Computed values

a Si dangling bond (backed by three O) near the interface of SiO2 on Si(110), 4.3 Å into the amorphous SiO2 from interface 2, total charge 0, reaction: Si-H + HF → Si-F + H2 | HISS (remark: one path at one site in one model; the reactants have a lower arrangement; not checked against measurements) | initial-state energy EIS referenced to the isolated neutral passivated dangling bond and HF(g) 0.14 eV
amorphous In-Ga-Zn oxide (In:Ga:Zn = 1:4:1), O atom (bonded to 1 In and 2 Ga; 2.96 Å from the defect) at an O vacancy holding two H (charge +2; as one H on metal and a hydroxyl; the missing O was bonded to 3 Ga; nearest metals Ga at 1.5 Å, Zn at 2.9 Å, Ga at 3.0 Å, Ga at 3.0 Å and Ga at 3.0 Å) | HSE06 on r2SCAN geometries (remark: such values missed their lab check; a learned potential made the glass; includes a lasting rearrangement of the glass) | ¹⁷O quadrupole coupling constant (C_Q) 3.59 MHz
zincblende zinc sulfide (space group F-43m), V_S–V_Zn, charge 0, atom: S with 3 Zn at 2.25 to 2.27 Å, 2.2 Å from the defect | HSE06 ΔSCF on r2SCAN geometries (remark: such values missed their lab check, which had only other elements) | S 2p core-level shift (CLS) referenced to the ideal bulk crystal -0.95 eV
uncovered (110) face of molybdenum, band of the bend of CH bonded to two C and two Mo (mixed with the bend of CH bonded to two C and Mo; the 2nd highest in wavenumber of 5 such; 2 modes per cell) at the reacting site after the step C5H5* → C5H4* + H* (earlier: Cp is adsorbed alone), 1.1 nm² cell | r2SCAN+rVV10 (remark: such values missed their lab check in r2SCAN+rVV10; the product may have lower forms) | intensity-weighted harmonic frequency ΣI_iω_i/ΣI_i 1054 cm^-1
amorphous In-Ga-Zn-O (In:Ga:Zn = 2:3:1), In atom (bonded to 4 O; to 5 O without the defect; 2.36 Å from the defect) at an O vacancy (charge 0; the missing O was bonded to 2 In, 1 Ga and 1 Zn; nearest metals Zn at 1.6 Å, Ga at 1.7 Å, In at 2.4 Å, In at 2.6 Å and In at 3.5 Å) | HSE06 on r2SCAN geometries (remark: such values missed their lab check, which had only other elements; a learned potential made the glass) | ¹¹⁵In C_Q -318 MHz
extra O atom at an interstitial site near the amorphous HfO2/amorphous In2O3 interface, 1.1 Å into the amorphous In2O3 from interface 2, bonded to 2 In + 1 O at charge +2, bonded to 1 Hf + 3 In at charge -2 | DFT-r2SCAN (remark: one site in one model; one charge is only metastable; the glass itself may hold the carrier; includes a wider rearrangement of the stack; the defect moves or rebonds away from this site; not converged with the cell's size; its depth differs with its charge; the same calculation in HSE06 missed its lab check) | +2/+1 trap level above the valence band edge of amorphous In2O3 1.43 eV
Si(100)-(2×1) with one OH and one H coadsorbed on each dimer in a non-alternating arrangement along the row, Hf atom (in a molecule with no bond to the surface; bonded to 3 N and 5 C) of intact adsorbed HfCp(NMe2)3, coverage 0.85 per nm² | r2SCAN on r2SCAN+rVV10 geometries (remark: the surface is metastable, as it has a lower form) | ground-state QTAIM charge of Hf 2.28 e | Q_Bader of Hf (final state, incl. core-hole charge) 2.23 e | adsorbate Bader electron gain in the core-hole state (overstates charge transfer) 0.10
hexagonal La2O3 (space group P-3m1), Si on La's site next to Zr on La's site, charge +1, spin 1/2, about Cs symmetry, nucleus: O with 5 La at 2.45 to 2.89 Å, 3.31 Å from the atom with the most spin, mean of 2 alike | DFT-HSE06 (remark: this charge is never the stable one) | ¹⁷O A-tensor eigenvalue of smallest magnitude -5.56 MHz | principal component of A(¹⁷O) with the second-largest magnitude -5.63 MHz | ¹⁷O principal hyperfine coupling constant (largest in magnitude) -9.42 MHz | core contribution to the ¹⁷O Fermi contact term 0.90 MHz
monoclinic zirconia, F_O–Sc_Zr, charge +1, spin 1/2, on the O site with 3 Zr at a mean 2.09 Å, about C1 symmetry, nucleus: O with 3 Zr at 2.05 to 2.17 Å, 2.74 Å from the atom with the most spin | DD-PBE0 on HSE06 geometries | isotropic ¹⁷O hyperfine constant A_iso -5.95 MHz | anisotropic part b of the ¹⁷O hyperfine interaction (A∥ = a_iso + 2b) -7.90 MHz | eQV_zz/h at the ¹⁷O nucleus 0.78 MHz | N↑ − N↓ in the atom's Voronoi cell 0.045 electrons
magnesium oxide (MgO) (space group Fm-3m), B_Mg–V_Mg, charge 0, spin 1/2, about Cs symmetry, nucleus: O with 6 Mg at 2.08 to 2.14 Å, 2.95 Å from the atom with the most spin, mean of 2 alike | DFT-HSE06 (remark: HSE06, which gave the structure, may spread the hole too far) | ¹⁷O A-tensor eigenvalue of smallest magnitude 3.06 MHz | principal component of A(¹⁷O) with the second-largest magnitude 3.09 MHz | ¹⁷O principal hyperfine coupling constant (largest in magnitude) -13.4 MHz | core contribution to the ¹⁷O Fermi contact term 4.43 MHz
solid FeCl2 (space group C2/m), etch reaction FeCl2(s) + 2 Hhfac(g) → Fe(hfac)2(g) + 2 HCl(g) | r2SCAN+rVV10 | net reaction energy per atom removed 1.20 eV
gaseous Se(SMe)2, name: bis(methanethiolato)selenium | G0W0@ωB97X-D3(BJ)//ωB97X-D3(BJ) | ionisation energy of occupied level 7, counted from the highest, degenerate levels grouped 15.3 eV | ionisation energy of occupied level 8, counted from the highest, degenerate levels grouped 18.7 eV